{"formula": "amorphous SiO2 surface with an F coverage of 4.1 nm⁻²", "case": "ligand transfer F* + In(CH3)3 → CH3* + InF(CH3)2, which hands CH3 to a top Si atom (originally bonded to 3 O and 1 F), 1.45 nm² cell", "xc": "ωB97M-V//r2SCAN+rVV10", "remark": "r2SCAN+rVV10 missed its lab check on barriers; one patch of a glass that a learned potential made; the surface is metastable, as it has a lower form", "activation energy Ea, referenced to the adsorbed state [eV]": 1.37, "transition state energy with respect to the separated reactants [eV]": 0.66, "backward barrier from the adsorbed product state [eV]": 1.30, "max_(i<j) (Ej − Ei) along the reaction path, including desorption [eV]": 1.37}